With r²SCAN+rVV10, we obtain for lithium neptunium bromide (Li<sub>3</sub>NpBr<sub>8</sub>) (No. 12) a m<sub>h</sub>* (8° from c*) of 3.7 m0, a m*<sub>h</sub>,b of 4.8 m0 and an effective mass of holes at 8° to the a-axis of 8.4 m0.

With r2SCAN, we obtain for NbW2Mo5 (I4/mmm) a Fermi-level DOS including spin-orbit effects of 0.47 per eV per atom.

Calculations on Hf2Pd2Au (Cmcm) with r2SCAN yield an interband contribution to ε<sub>2</sub> at 3 eV of 11 and an interband contribution to ε<sub>2</sub> at 5 eV of 12.

Calculations on gold silicide (AuSi) (No. 63) with r2SCAN yield a Si-site V<sub>zz</sub> of 2.83 ×10²¹ V/m² and an electric field gradient asymmetry η at the silicon nucleus of 0.68.